Relaxed structures from a DFT study of these cases:
- H2 adsorbed on methylated amorphous SiO2 (a model of SiOCH), with 2.8 Si-CH3 and 1.4 OH per nm², carrying the product of O-H* + Mo(PhEt)2 → O-Mo(PhEt)(PhEt·H)*
- the reaction Mo(PhEt)(PhEt·H)* + H2 → MoH(PhEt)* + PhEt·H2 on methylated amorphous SiO2 (a model of SiOCH), with 2.8 Si-CH3 and 1.4 OH per nm², carrying the product of O-H* + Mo(PhEt)2 → O-Mo(PhEt)(PhEt·H)*
- the reaction Mo(PhEt)(PhEt·H)* + H2 → MoH(PhEt)(PhEt·H)* + H* (with that H on an atom that held the fragment) on methylated amorphous SiO2 (a model of SiOCH), with 2.8 Si-CH3 and 1.4 OH per nm², carrying the product of O-H* + Mo(PhEt)2 → O-Mo(PhEt)(PhEt·H)*
- the reaction Mo(PhEt)(PhEt·H)* + H2 → Mo(PhEt·H)(H2)* + PhEt (with the co-reactant's H-H bond parted) on methylated amorphous SiO2 (a model of SiOCH), with 2.8 Si-CH3 and 1.4 OH per nm², carrying the product of O-H* + Mo(PhEt)2 → O-Mo(PhEt)(PhEt·H)*

They can include metastable forms and reference structures, such as a clean host or a free molecule. Learned potentials proposed many of the starting structures, and made any amorphous part.

A slab (C20H40MoO56Si29), relaxed in r2SCAN+rVV10 with the first 34 atoms held:
146
Lattice="12.0481 0 0 -0.1842 12.0409 0 0 0 30" pbc="T T F"
H 6.495 8.504 6
H 1.397 2.37 6.221
H 5.891 4.253 6.189
H 11.44 11.547 6.236
O 0.269 11.59 6.618
O 0.771 2.226 6.933
O 8.161 3.645 7.092
H 10.634 4.226 7.212
Si 6.606 3.958 7.436
Si 6.571 8.685 7.449
Si 0.771 0.764 7.654
O 7.192 10.182 7.744
H 2.94 4.14 7.884
Si 9.444 3.98 8.027
O 5.941 2.668 8.148
O 7.549 7.546 8.092
O 5.076 8.57 8.086
O 2.237 0.405 8.21
O 6.488 5.182 8.481
O 9.145 0.083 8.704
O 11.695 0.874 8.784
O 9.067 5.368 8.81
O 3.884 10.753 8.875
O 9.703 2.679 8.951
Si 7.654 6.183 8.968
Si 7.948 10.878 9
Si 3.326 0.06 9.346
Si 10.2 1.178 9.301
Si 4.285 9.267 9.312
O 8.806 9.659 9.647
O 2.968 8.441 9.835
O 6.863 11.426 10.101
O 5.329 9.28 10.562
O 2.308 11.819 10.685
Si 3.016 4.296 9.328
O 3.022 5.892 9.453
O 4.474 1.163 9.662
Si 5.367 2.515 9.669
O 4.381 3.743 9.991
O 1.801 3.6 10.148
O 7.308 6.466 10.515
Si 2.851 7.018 10.567
O 6.538 2.635 10.802
O 10.317 1.082 10.905
Si 9.191 9.496 11.223
O 1.4 6.776 11.257
O 11.726 3.239 11.533
O 10.65 10.069 11.531
O 4.133 7.025 11.575
Si 1.294 3.303 11.66
O 9.022 7.976 11.721
Si 7.077 11.476 11.715
Si 10.462 2.32 11.942
O 9.039 3.156 11.871
Si 7.682 7.092 11.947
Si 4.974 8.389 11.911
Si 7.576 2.42 12.033
Si 2.005 0.291 12.131
O 7.922 0.853 12.056
O 8.141 10.344 12.103
O 1.982 1.927 12.212
O 0.313 11.849 12.352
O 6.41 7.953 12.517
O 1.669 4.566 12.64
Si 1.139 6.112 12.719
O 5.839 11.293 12.74
Si 11.408 10.649 12.837
O 3.992 9.235 12.87
O 8.013 5.959 13.025
O 2.74 11.593 13.247
O 11.673 6.133 13.316
O 0.257 9.385 13.317
O 10.75 1.836 13.435
O 7.049 2.773 13.527
O 1.914 7.163 13.702
H 9.229 3.869 13.776
Si 3.359 10.262 13.951
O 10.428 11.291 13.966
Si 1.128 8.465 14.324
Si 5.941 11.275 14.403
Si 10.338 0.771 14.604
O 9.15 4.278 14.649
Si 8.491 5.77 14.569
H 7.072 9.153 14.67
H 8.26 10.452 14.716
O 8.733 1.011 14.799
O 6.181 0.754 14.934
Si 7.357 1.874 14.893
Si 11.291 6.465 14.9
O 2.284 9.449 14.869
O 9.703 6.805 14.956
C 7.261 10.164 15.033
O 4.519 10.714 14.955
H 1.18 2.003 15.087
H 1.064 11.609 15.203
H 6.203 5.503 15.384
O 0.07 7.82 15.368
H 2.882 1.825 15.525
H 11.446 4.129 15.702
C 7.079 6.068 15.707
H 6.82 7.129 15.69
O 11.123 1.056 15.924
C 1.851 1.618 15.857
C 1.586 0.151 16.047
H 0.891 5.059 15.964
C 11.847 5.099 15.997
H 7.218 10.149 16.125
H 9.764 9.675 16.377
C 7.208 2.783 16.485
H 6.302 3.389 16.518
H 8.069 3.41 16.696
H 7.308 5.797 16.738
H 11.557 5.292 17.034
H 8.873 11.915 17.139
C 1.51 2.239 17.18
H 1.187 3.269 17.23
H 1.861 10.432 17.208
C 1.788 11.514 17.189
H 7.119 2.024 17.268
H 11.034 8.904 17.293
C 10.102 9.462 17.395
H 8.883 7.679 17.564
Mo 11.988 0.46 17.751
C 9.575 11.892 17.966
C 9.061 8.603 18.115
C 10.381 10.746 18.11
H 8.11 9.133 18.208
C 2.162 0.21 18.397
C 1.882 1.607 18.357
H 9.45 1.959 18.389
H 4.344 10.881 18.462
C 9.992 1.066 18.665
H 9.395 8.347 19.124
C 11.39 10.822 19.133
H 4.775 0.413 19.215
H 1.852 2.142 19.302
H -0.027 9.957 19.306
C 4.136 11.472 19.356
C 2.626 11.601 19.581
C 10.999 1.121 19.662
H 2.198 10.607 19.747
C 11.515 11.965 19.962
H 11.159 2.018 20.243
H 4.618 10.99 20.208
H 2.624 0.15 20.483
H 0.255 11.995 20.702

A slab (C20H40MoO56Si29), relaxed in r2SCAN+rVV10 with the first 34 atoms held:
146
Lattice="12.0481 0 0 -0.1842 12.0409 0 0 0 30" pbc="T T F"
H 6.495 8.504 6
H 1.397 2.37 6.221
H 5.891 4.253 6.189
H 11.44 11.547 6.236
O 0.269 11.59 6.618
O 0.771 2.226 6.933
O 8.161 3.645 7.092
H 10.634 4.226 7.212
Si 6.606 3.958 7.436
Si 6.571 8.685 7.449
Si 0.771 0.764 7.654
O 7.192 10.182 7.744
H 2.94 4.14 7.884
Si 9.444 3.98 8.027
O 5.941 2.668 8.148
O 7.549 7.546 8.092
O 5.076 8.57 8.086
O 2.237 0.405 8.21
O 6.488 5.182 8.481
O 9.145 0.083 8.704
O 11.695 0.874 8.784
O 9.067 5.368 8.81
O 3.884 10.753 8.875
O 9.703 2.679 8.951
Si 7.654 6.183 8.968
Si 7.948 10.878 9
Si 3.326 0.06 9.346
Si 10.2 1.178 9.301
Si 4.285 9.267 9.312
O 8.806 9.659 9.647
O 2.968 8.441 9.835
O 6.863 11.426 10.101
O 5.329 9.28 10.562
O 2.308 11.819 10.685
Si 3.017 4.295 9.328
O 3.016 5.892 9.454
O 4.472 1.164 9.661
Si 5.367 2.514 9.67
O 4.384 3.746 9.99
O 1.804 3.596 10.149
O 7.309 6.457 10.517
Si 2.847 7.018 10.567
O 6.533 2.628 10.81
O 10.317 1.086 10.904
Si 9.185 9.491 11.223
O 1.396 6.782 11.259
O 11.72 3.252 11.52
O 10.645 10.059 11.533
O 4.128 7.023 11.575
Si 1.288 3.307 11.659
O 9.016 7.971 11.721
Si 7.076 11.476 11.714
Si 10.458 2.331 11.931
O 9.032 3.159 11.869
Si 4.969 8.388 11.909
Si 7.574 2.413 12.038
Si 7.678 7.085 11.951
Si 1.993 0.291 12.128
O 7.931 0.848 12.058
O 8.134 10.338 12.102
O 1.966 1.927 12.217
O 0.3 11.845 12.327
O 6.403 7.946 12.513
O 1.664 4.571 12.638
Si 1.134 6.118 12.721
O 5.833 11.302 12.734
Si 11.409 10.645 12.832
O 3.985 9.238 12.863
O 8.009 5.961 13.038
O 11.667 6.14 13.313
O 0.255 9.385 13.32
O 2.71 11.593 13.26
O 10.755 1.849 13.424
O 7.053 2.757 13.537
O 1.906 7.166 13.709
H 9.221 3.87 13.77
Si 3.351 10.261 13.945
O 10.431 11.297 13.956
Si 1.119 8.468 14.336
Si 5.94 11.258 14.399
Si 10.35 0.774 14.58
O 9.152 4.272 14.647
Si 8.491 5.764 14.581
H 7.009 9.11 14.553
H 8.24 10.357 14.71
O 8.757 1.016 14.815
O 6.212 0.728 14.949
Si 7.371 1.865 14.907
Si 11.295 6.458 14.903
O 2.279 9.454 14.873
O 4.508 10.725 14.945
O 9.708 6.794 14.972
C 7.224 10.087 14.99
H 6.208 5.505 15.426
O 0.059 7.821 15.376
H 1.733 1.958 15.493
H 11.502 4.109 15.632
C 7.092 6.066 15.732
H 6.839 7.128 15.717
H 1.673 11.483 15.692
O 11.177 1.055 15.891
H 0.914 5.065 15.971
C 11.868 5.077 15.974
H 7.155 9.997 16.077
C 2.07 1.57 16.452
C 7.225 2.773 16.497
H 6.327 3.389 16.535
C 1.82 0.055 16.576
H 3.153 1.721 16.56
H 8.987 11.183 16.599
H 8.093 3.391 16.71
H 7.338 5.797 16.76
H 9.866 8.915 16.795
H 11.54 5.225 17.005
H 7.134 2.013 17.278
C 9.663 10.933 17.404
H 1.116 3.326 17.532
C 10.141 9.663 17.532
Mo 0.127 0.63 17.592
C 1.377 2.283 17.635
C 1.851 11.546 17.88
H 9.526 6.927 17.989
H -0.096 7.526 18.013
H 1.94 10.472 18.013
H 9.677 0.859 18.323
C 10.069 11.973 18.296
C 10.934 9.277 18.666
C 11.31 7.834 18.847
C 1.615 1.693 18.919
C 10.101 6.898 18.917
C 1.986 0.333 19.028
H 10.412 5.864 19.085
C 10.96 11.627 19.38
C 11.274 10.238 19.573
H 9.434 7.188 19.731
H 1.409 2.248 19.828
H 11.907 7.733 19.758
H 11.205 0.239 20.243
H 4.197 11.677 20.184
H 1.886 10.706 20.352
C 2.039 11.786 20.39
H 11.799 9.949 20.478
C 3.642 0.045 20.875
H 3.81 1.121 20.942
H 1.498 0.148 21.104
H 3.635 11.652 21.861

A slab (C20H40MoO56Si29), relaxed in r2SCAN+rVV10 with the first 34 atoms held:
146
Lattice="12.0481 0 0 -0.1842 12.0409 0 0 0 30" pbc="T T F"
H 6.495 8.504 6
H 1.397 2.37 6.221
H 5.891 4.253 6.189
H 11.44 11.547 6.236
O 0.269 11.59 6.618
O 0.771 2.226 6.933
O 8.161 3.645 7.092
H 10.634 4.226 7.212
Si 6.606 3.958 7.436
Si 6.571 8.685 7.449
Si 0.771 0.764 7.654
O 7.192 10.182 7.744
H 2.94 4.14 7.884
Si 9.444 3.98 8.027
O 5.941 2.668 8.148
O 7.549 7.546 8.092
O 5.076 8.57 8.086
O 2.237 0.405 8.21
O 6.488 5.182 8.481
O 9.145 0.083 8.704
O 11.695 0.874 8.784
O 9.067 5.368 8.81
O 3.884 10.753 8.875
O 9.703 2.679 8.951
Si 7.654 6.183 8.968
Si 7.948 10.878 9
Si 3.326 0.06 9.346
Si 10.2 1.178 9.301
Si 4.285 9.267 9.312
O 8.806 9.659 9.647
O 2.968 8.441 9.835
O 6.863 11.426 10.101
O 5.329 9.28 10.562
O 2.308 11.819 10.685
Si 3.015 4.295 9.33
O 3.017 5.892 9.456
O 4.474 1.163 9.664
Si 5.368 2.515 9.671
O 4.382 3.744 9.99
O 1.802 3.602 10.156
O 7.307 6.468 10.514
Si 2.853 7.019 10.569
O 6.538 2.637 10.807
O 10.319 1.083 10.905
Si 9.198 9.492 11.218
O 1.408 6.785 11.271
O 11.727 3.238 11.543
O 10.663 10.061 11.503
O 4.139 7.023 11.573
Si 1.295 3.307 11.669
O 9.024 7.973 11.721
Si 7.083 11.469 11.715
O 9.043 3.148 11.888
Si 7.68 7.094 11.947
Si 4.973 8.39 11.911
Si 10.467 2.313 11.95
Si 7.576 2.413 12.039
Si 2.009 0.295 12.13
O 7.922 0.848 12.052
O 8.155 10.344 12.101
O 1.985 1.93 12.22
O 0.318 11.851 12.347
O 6.411 7.96 12.516
O 1.667 4.572 12.649
Si 1.141 6.12 12.73
O 5.852 11.274 12.748
Si 11.419 10.639 12.811
O 3.982 9.227 12.87
O 8 5.958 13.024
O 2.752 11.596 13.239
O 11.67 6.149 13.31
O 0.276 9.377 13.276
O 10.767 1.819 13.439
O 7.05 2.755 13.537
O 1.91 7.166 13.727
H 9.216 3.873 13.762
Si 3.36 10.264 13.948
O 10.423 11.261 13.935
Si 1.121 8.481 14.32
Si 5.955 11.25 14.412
Si 10.35 0.734 14.589
O 9.154 4.281 14.636
Si 8.483 5.768 14.566
H 7.073 9.122 14.64
H 8.271 10.406 14.749
O 8.747 0.987 14.783
O 6.201 0.727 14.948
Si 7.374 1.851 14.898
Si 11.277 6.484 14.89
O 9.688 6.814 14.947
O 2.266 9.479 14.874
C 7.262 10.12 15.039
O 4.525 10.698 14.954
H 1.416 11.901 15.217
H 1.054 2.234 15.322
H 6.211 5.463 15.42
O 0.035 7.857 15.352
H 11.45 4.152 15.649
C 7.079 6.053 15.716
H 6.796 7.108 15.684
O 11.137 0.973 15.918
H 2.715 2.334 15.914
H 0.871 5.085 16.013
C 11.826 5.118 15.988
C 1.736 0.397 16.144
C 1.722 1.9 16.117
H 7.199 10.069 16.129
C 7.255 2.752 16.496
H 6.367 3.384 16.542
H 8.136 3.352 16.706
H 7.335 5.808 16.747
H 10.387 9.685 16.684
H 8.896 11.674 16.902
H 11.475 5.283 17.009
H 2.264 10.686 17.184
H 7.151 1.989 17.272
C 1.975 11.729 17.255
C 1.161 2.302 17.45
H 0.656 8.743 17.468
C 10.497 10.375 17.512
H 0.619 3.232 17.552
Mo 11.978 0.188 17.682
C 9.603 11.457 17.694
H 10.687 7.514 18.248
C 2.094 0.314 18.537
C 0.285 8.906 18.481
C 11.499 10.15 18.512
C 1.541 1.629 18.596
C 9.945 0.385 18.706
H 9.31 1.259 18.738
H 4.569 11.786 18.796
H 0.106 6.787 18.918
C 11.529 7.682 18.923
H 1.153 9.032 19.133
H 1.327 2.043 19.577
C 11.541 11.029 19.625
C 4.273 0.098 19.711
C 10.978 0.196 19.67
H 2.516 10.667 19.705
C 2.606 11.756 19.722
H 4.393 1.182 19.751
H 11.13 7.816 19.93
H 0.278 10.879 20.356
H 11.099 0.889 20.492
H 2.327 0.067 20.65
H 4.613 11.703 20.564

A slab (C12H32MoO56Si29), relaxed in r2SCAN+rVV10 with the first 34 atoms held:
130
Lattice="12.0481 0 0 -0.1842 12.0409 0 0 0 30" pbc="T T F"
H 6.495 8.504 6
H 1.397 2.37 6.221
H 5.891 4.253 6.189
H 11.44 11.547 6.236
O 0.269 11.59 6.618
O 0.771 2.226 6.933
O 8.161 3.645 7.092
H 10.634 4.226 7.212
Si 6.606 3.958 7.436
Si 6.571 8.685 7.449
Si 0.771 0.764 7.654
O 7.192 10.182 7.744
H 2.94 4.14 7.884
Si 9.444 3.98 8.027
O 5.941 2.668 8.148
O 7.549 7.546 8.092
O 5.076 8.57 8.086
O 2.237 0.405 8.21
O 6.488 5.182 8.481
O 9.145 0.083 8.704
O 11.695 0.874 8.784
O 9.067 5.368 8.81
O 3.884 10.753 8.875
O 9.703 2.679 8.951
Si 7.654 6.183 8.968
Si 7.948 10.878 9
Si 3.326 0.06 9.346
Si 10.2 1.178 9.301
Si 4.285 9.267 9.312
O 8.806 9.659 9.647
O 2.968 8.441 9.835
O 6.863 11.426 10.101
O 5.329 9.28 10.562
O 2.308 11.819 10.685
Si 3.013 4.299 9.334
O 2.999 5.893 9.486
O 4.474 1.164 9.664
Si 5.37 2.515 9.675
O 4.384 3.746 9.99
O 1.798 3.599 10.152
O 7.297 6.469 10.512
Si 2.842 7.03 10.593
O 6.531 2.625 10.83
O 10.327 1.08 10.901
Si 9.209 9.471 11.206
O 1.406 6.812 11.318
O 10.7 10 11.436
O 11.724 3.255 11.548
O 4.131 7.039 11.594
Si 1.294 3.323 11.669
O 9.017 7.96 11.719
Si 7.105 11.462 11.714
Si 10.47 2.32 11.933
O 9.048 3.151 11.87
Si 7.665 7.093 11.949
Si 4.967 8.408 11.919
Si 7.589 2.405 12.048
Si 2.006 0.308 12.127
O 7.947 0.841 12.059
O 8.192 10.349 12.092
O 1.974 1.94 12.213
O 0.313 11.847 12.309
O 6.407 7.976 12.518
O 1.672 4.585 12.644
Si 11.458 10.589 12.732
Si 1.151 6.131 12.778
O 5.881 11.266 12.753
O 3.975 9.264 12.865
O 7.967 5.953 13.027
O 0.349 9.363 13.204
O 2.735 11.639 13.265
O 10.764 1.786 13.414
O 11.693 6.143 13.386
O 7.121 2.73 13.568
H 9.249 3.922 13.74
O 1.932 7.168 13.778
O 10.403 11.184 13.824
Si 3.358 10.298 13.95
Si 1.142 8.504 14.327
Si 5.983 11.235 14.418
Si 10.362 0.632 14.477
H 2.933 3.205 14.493
O 9.198 4.319 14.62
Si 8.49 5.791 14.564
H 4.226 4.387 14.663
H 7.031 9.078 14.713
H 8.274 10.321 14.719
O 8.826 0.944 14.856
Si 7.447 1.828 14.93
H 4.564 2.673 14.899
Si 11.257 6.564 14.942
O 9.663 6.881 14.905
O 2.267 9.523 14.881
O 4.53 10.736 14.946
O 6.271 0.71 14.958
C 3.824 3.456 15.068
C 7.266 10.087 15.053
O 0.015 7.953 15.343
H 6.25 5.402 15.471
H 3.454 0.942 15.733
H 1.08 2.64 15.691
C 7.099 6.031 15.74
H 6.771 7.072 15.706
O 11.32 0.695 15.771
H 11.289 4.334 15.991
H 7.244 10.097 16.145
H 0.779 5.167 16.17
C 11.744 5.303 16.176
C 7.363 2.742 16.516
C 3.484 3.611 16.542
H 6.498 3.401 16.557
C 2.947 1.103 16.676
Mo 0.73 1.395 16.744
H 8.263 3.321 16.705
H 2.844 4.485 16.693
H 7.39 5.808 16.767
H 2.164 11.093 16.899
H 4.397 3.816 17.116
C 2.819 2.425 17.184
H 11.462 5.636 17.178
H 7.252 1.996 17.307
C 2.323 0.028 17.377
H 11.875 2.549 17.556
C 1.985 2.592 18.304
H 1.71 3.598 18.597
C 2.092 0.141 18.866
C 1.368 1.462 18.91
H 1.246 11.38 19.198
H 3.003 0.088 19.483
H 0.638 1.659 19.686

A slab (C20H40MoO56Si29), relaxed in r2SCAN+rVV10 with the first 34 atoms held:
146
Lattice="12.0481 0 0 -0.1842 12.0409 0 0 0 30" pbc="T T F"
H 6.495 8.504 6
H 1.397 2.37 6.221
H 5.891 4.253 6.189
H 11.44 11.547 6.236
O 0.269 11.59 6.618
O 0.771 2.226 6.933
O 8.161 3.645 7.092
H 10.634 4.226 7.212
Si 6.606 3.958 7.436
Si 6.571 8.685 7.449
Si 0.771 0.764 7.654
O 7.192 10.182 7.744
H 2.94 4.14 7.884
Si 9.444 3.98 8.027
O 5.941 2.668 8.148
O 7.549 7.546 8.092
O 5.076 8.57 8.086
O 2.237 0.405 8.21
O 6.488 5.182 8.481
O 9.145 0.083 8.704
O 11.695 0.874 8.784
O 9.067 5.368 8.81
O 3.884 10.753 8.875
O 9.703 2.679 8.951
Si 7.654 6.183 8.968
Si 7.948 10.878 9
Si 3.326 0.06 9.346
Si 10.2 1.178 9.301
Si 4.285 9.267 9.312
O 8.806 9.659 9.647
O 2.968 8.441 9.835
O 6.863 11.426 10.101
O 5.329 9.28 10.562
O 2.308 11.819 10.685
Si 3.015 4.295 9.33
O 3.016 5.892 9.457
O 4.474 1.163 9.664
Si 5.369 2.515 9.671
O 4.382 3.744 9.99
O 1.802 3.603 10.157
O 7.306 6.468 10.514
Si 2.853 7.019 10.571
O 6.538 2.637 10.808
O 10.32 1.082 10.905
Si 9.198 9.492 11.218
O 1.408 6.787 11.274
O 11.727 3.239 11.544
O 10.664 10.06 11.501
O 4.139 7.024 11.574
Si 1.295 3.308 11.67
O 9.023 7.973 11.721
Si 7.084 11.469 11.715
O 9.044 3.148 11.888
Si 7.68 7.094 11.946
Si 4.973 8.391 11.912
Si 10.468 2.312 11.951
Si 7.577 2.413 12.039
Si 2.009 0.296 12.13
O 7.923 0.848 12.052
O 8.155 10.344 12.101
O 1.985 1.931 12.22
O 0.317 11.851 12.345
O 6.411 7.96 12.516
O 1.668 4.573 12.65
Si 1.143 6.121 12.733
O 5.852 11.275 12.748
Si 11.42 10.638 12.809
O 3.982 9.228 12.871
O 7.998 5.957 13.024
O 2.751 11.598 13.24
O 11.672 6.149 13.315
O 0.28 9.376 13.271
O 10.768 1.816 13.439
O 7.053 2.754 13.538
O 1.911 7.167 13.731
H 9.219 3.875 13.762
Si 3.36 10.266 13.948
O 10.424 11.257 13.933
Si 1.122 8.484 14.321
Si 5.956 11.251 14.412
Si 10.352 0.73 14.588
O 9.157 4.284 14.636
Si 8.484 5.77 14.566
H 7.073 9.122 14.637
H 8.271 10.405 14.75
O 8.749 0.985 14.783
O 6.204 0.727 14.949
Si 7.378 1.85 14.898
Si 11.276 6.49 14.892
O 9.687 6.819 14.945
O 2.265 9.484 14.876
C 7.262 10.119 15.038
O 4.525 10.701 14.954
H 1.444 11.942 15.226
H 1.041 2.263 15.348
H 6.211 5.466 15.419
O 0.034 7.863 15.352
H 11.446 4.163 15.664
C 7.081 6.054 15.717
H 6.799 7.109 15.688
O 11.142 0.966 15.915
H 2.695 2.386 15.953
H 0.865 5.096 16.033
C 11.82 5.129 16
C 1.708 1.934 16.146
H 7.198 10.066 16.128
C 1.749 0.432 16.159
C 7.262 2.753 16.496
H 6.375 3.385 16.543
H 8.144 3.352 16.704
H 7.336 5.805 16.747
H 10.397 9.685 16.683
H 8.901 11.668 16.897
H 11.463 5.3 17.018
H 2.275 10.718 17.192
H 7.159 1.99 17.273
C 1.981 11.76 17.269
C 1.128 2.315 17.478
H 0.668 8.753 17.463
C 10.502 10.373 17.513
H 0.575 3.238 17.583
Mo 11.974 0.196 17.69
C 9.605 11.453 17.692
H 10.716 7.51 18.267
C 0.304 8.917 18.477
C 11.507 10.153 18.51
C 2.085 0.334 18.556
C 1.518 1.642 18.622
C 9.941 0.382 18.704
H 9.304 1.255 18.735
H 4.566 11.83 18.83
H 0.148 6.798 18.926
C 11.563 7.688 18.933
H 1.176 9.053 19.122
H 1.3 2.049 19.604
C 11.538 11.028 19.628
C 4.26 0.134 19.742
C 10.968 0.19 19.675
H 2.519 10.686 19.716
C 2.597 11.775 19.741
H 4.367 1.22 19.786
H 11.172 7.824 19.943
H 0.273 10.88 20.361
H 11.079 0.877 20.502
H 4.598 11.743 20.597
H 2.309 0.075 20.668

A slab (C20H42MoO56Si29), relaxed in r2SCAN+rVV10 with the first 34 atoms held:
148
Lattice="12.0481 0 0 -0.1842 12.0409 0 0 0 30" pbc="T T F"
H 6.495 8.504 6
H 1.397 2.37 6.221
H 5.891 4.253 6.189
H 11.44 11.547 6.236
O 0.269 11.59 6.618
O 0.771 2.226 6.933
O 8.161 3.645 7.092
H 10.634 4.226 7.212
Si 6.606 3.958 7.436
Si 6.571 8.685 7.449
Si 0.771 0.764 7.654
O 7.192 10.182 7.744
H 2.94 4.14 7.884
Si 9.444 3.98 8.027
O 5.941 2.668 8.148
O 7.549 7.546 8.092
O 5.076 8.57 8.086
O 2.237 0.405 8.21
O 6.488 5.182 8.481
O 9.145 0.083 8.704
O 11.695 0.874 8.784
O 9.067 5.368 8.81
O 3.884 10.753 8.875
O 9.703 2.679 8.951
Si 7.654 6.183 8.968
Si 7.948 10.878 9
Si 3.326 0.06 9.346
Si 10.2 1.178 9.301
Si 4.285 9.267 9.312
O 8.806 9.659 9.647
O 2.968 8.441 9.835
O 6.863 11.426 10.101
O 5.329 9.28 10.562
O 2.308 11.819 10.685
Si 3.013 4.299 9.331
O 2.99 5.894 9.467
O 4.471 1.167 9.661
Si 5.365 2.517 9.669
O 4.386 3.753 9.987
O 1.807 3.596 10.156
O 7.293 6.47 10.508
Si 2.841 7.023 10.583
O 6.533 2.623 10.811
O 10.324 1.091 10.904
Si 9.2 9.486 11.219
O 1.406 6.789 11.312
O 11.731 3.263 11.533
O 10.664 10.047 11.527
O 4.139 7.02 11.571
Si 1.302 3.31 11.67
O 9.015 7.966 11.714
Si 7.093 11.469 11.711
Si 10.464 2.343 11.923
O 9.036 3.162 11.859
Si 7.667 7.094 11.94
Si 4.967 8.391 11.91
Si 7.58 2.414 12.035
Si 2.012 0.289 12.139
O 7.933 0.846 12.069
O 8.164 10.346 12.101
O 1.979 1.927 12.214
O 0.322 11.83 12.338
O 6.407 7.967 12.515
O 1.688 4.567 12.657
O 5.857 11.262 12.731
Si 1.157 6.114 12.777
Si 11.426 10.632 12.83
O 3.969 9.222 12.863
O 7.971 5.948 13.011
O 2.773 11.597 13.235
O 0.254 9.367 13.329
O 10.755 1.852 13.417
O 11.704 6.096 13.404
O 7.07 2.757 13.537
H 9.233 3.918 13.811
O 1.922 7.173 13.76
Si 3.358 10.259 13.948
O 10.421 11.292 13.939
Si 1.127 8.482 14.367
Si 5.985 11.22 14.389
Si 10.347 0.762 14.545
Si 8.467 5.825 14.556
H 7.175 9.12 14.571
H 2.814 2.725 14.749
O 9.146 4.341 14.675
H 8.307 10.442 14.842
O 6.251 0.695 14.927
H 1.41 0.786 14.946
O 8.791 1.065 14.871
Si 7.371 1.871 14.911
Si 11.238 6.511 14.947
O 9.662 6.906 14.866
O 2.276 9.489 14.889
O 4.555 10.675 14.933
C 7.291 10.103 15.029
H 6.198 5.553 15.44
O 0.056 7.843 15.403
H 3.737 0.575 15.555
H 11.773 4.22 15.697
C 7.077 6.136 15.717
H 6.804 7.193 15.677
C 2.701 2.482 15.799
O 11.228 1.013 15.866
H 7.14 10 16.107
C 3.24 1.24 16.24
C 11.556 5.174 16.183
H 6.215 3.437 16.38
H 2.03 4.423 16.396
Mo 0.962 1.227 16.492
C 7.115 2.826 16.457
H 7.96 3.462 16.705
H 7.341 5.9 16.749
C 2.555 3.573 16.825
H 10.677 5.018 16.81
H 0.34 5.446 16.831
H 1.044 11.662 16.854
H 3.506 3.949 17.237
H 6.953 2.117 17.271
H 3.316 10.799 17.308
H 10.063 8.1 17.377
H 5.641 0.002 17.475
H 8.959 9.982 17.501
H 7.967 0.088 17.632
C 3.029 0.814 17.567
H 0.101 9.43 17.607
C 1.685 2.847 17.83
C 9.435 10.818 17.999
C 3.438 11.572 18.069
C 8.768 12.037 18.073
H 11.24 7.222 18.344
C 10.61 8.112 18.322
C 2.182 1.618 18.364
H 0.954 3.391 18.423
C 4.924 11.743 18.38
C 11.465 9.364 18.461
C 10.701 10.658 18.553
C 9.54 1.083 18.703
H 5.362 10.81 18.741
H 9.02 2.032 18.762
H 2.894 11.243 18.959
H 5.274 0.471 19.138
H 9.884 8.036 19.135
C 11.283 11.762 19.181
C 10.807 0.942 19.259
H 1.859 1.243 19.328
H 0.055 9.278 19.346
H 0.213 11.643 19.636
H 11.273 1.777 19.771
